Calculated properties

Co diffusion along the Σ3 (112)[1-10] symmetric tilt grain boundary in fcc Cu by PBEsol (remark: the same calculation in r2SCAN missed its lab check) -> substitutional Co energy relative to the most stable Co site there 0.00 eV